First-principles data

Task: estimate the PBEsol result for Pd on the Ge site (4-fold site) in Al6Ge5 (R-3c) (1 in 20).
Answer: substitution energy 0.04 eV

Q: What does BEEF-vdW give for P substituting for Sb in SnSbTe3 (P21/m) (1 in 8)?
A: The substitution energy is 0.78 eV.

Task: estimate the PBEsol result for Cd on the Al site in In3AlAsSb3 (Pmm2) (1 in 4) (remark: doubtful).
Answer: substitution energy 0.42 eV

Q: What does r²SCAN give for Sr on the Y site (14-fold site) in Y5Pd4In (P4/mmm) (1 in 20) (remark: doubtful)?
A: The substitution energy is 0.62 eV.

Q: What does PET-MAD-S 1.6 (machine-learned potential) give for Mg on the W site in ε-ditungsten carbide (1 in 18)?
A: The substitution energy is 0.29 eV.

Task: estimate the N12 result for Co on the Fe site in Ca2FeSbO6 (P21/c) (1 in 4) (remark: not the ground state; doubtful: it includes the strain energy of another functional's geometry).
Answer: substitution energy 0.71 eV

Q: What does r2SCAN+SOC give for Se on the S site (site 4 of 8) in Ta2NbWS8 (P3m1) (1 in 32) (remark: doubtful: it includes the strain energy of another functional's geometry)?
A: The substitution energy is 0.38 eV.

Task: estimate the PBEsol result for Bi on the Zr site in Co2ZrSi2 (I4/mmm) (1 in 5).
Answer: substitution energy 4.48 eV

Task: estimate the vdW-DF2 result for Si on the Ga site (site 1 of 3) in InGa5P4As2 (C222) (1 in 10) (remark: doubtful: it includes the strain energy of another functional's geometry).
Answer: substitution energy 1.28 eV

Q: What does LDA give for Cd on the Bi site in Zr6BiSb (Pm-3) (1 in 4) (remark: doubtful: it includes the strain energy of another functional's geometry)?
A: The substitution energy is 0.69 eV.

Q: What does PBEsol+D3 give for H on the O site in gold oxychloride (AuOCl) (R-3) (1 in 12) (remark: doubtful: it includes the strain energy of another functional's geometry)?
A: The substitution energy is 1.05 eV.

Task: estimate the PET-OMat-S (machine-learned potential) result for Hg on the Ga site in Ti4GaC2S (P-6m2) (1 in 4).
Answer: substitution energy 0.89 eV

Task: estimate the LDA result for In on the Ti site in Ti2GaC MAX phase (P63/mmc) (1 in 16) (remark: doubtful: it includes the strain energy of another functional's geometry).
Answer: substitution energy 3.55 eV

Q: What does r²SCAN give for Cu substituting for Sn in ilmenite-type ZnSnO3 (R-3) (1 in 8)?
A: The substitution energy is 5.13 eV.

Q: What does SevenNet-0+D3(BJ) (machine-learned potential) give for Bi on the Sb site (site 1 of 3) in SbTe (P-3m1) (1 in 24)?
A: The substitution energy is -0.24 eV.

Task: estimate the SOGGA result for Si on the C site (site 3 of 3) in Y4C5 (Pbam) (1 in 20) (remark: doubtful: it includes the strain energy of another functional's geometry).
Answer: substitution energy 1.67 eV

Q: What does PBEsol give for Nb substituting for Zr in Zr2PtGa2 (P4/mbm) (1 in 12)?
A: The substitution energy is 1.02 eV.

Q: What does PET-OMAD-S (machine-learned potential) give for W on the Ta site in TaV2Si6 (C222) (1 in 4)?
A: The substitution energy is 0.29 eV.

Q: What does r²SCAN give for Mg substituting for Si in beta-MoSi2 (P6222) (1 in 18)?
A: The substitution energy is 0.80 eV.

Task: estimate the TM result for Hf substituting for Ti (site 2 of 2) in Th2S3-type Ti2O3 (Pnma) (1 in 16) (remark: doubtful: it includes the strain energy of another functional's geometry).
Answer: substitution energy -0.59 eV

Q: What does LDA give for C substituting for N in Ta3Zn2N (P4132) (1 in 4) (remark: doubtful: it includes the strain energy of another functional's geometry)?
A: The substitution energy is 2.12 eV.

Task: estimate the optPBE-vdW result for Ga on the Al site in HfTi3Al2 (P-3m1) (1 in 12) (remark: doubtful: it includes the strain energy of another functional's geometry).
Answer: substitution energy -0.18 eV

Task: estimate the rev-vdW-DF2 result for Rh on the Zr site in 1T-zirconium ditelluride (P-3m1) (1 in 9).
Answer: substitution energy 2.31 eV

Q: What does PBEsol give for Rh on the Ir site (site 1 of 2) in NbWIr3Co3 (Amm2) (1 in 12)?
A: The substitution energy is 0.14 eV.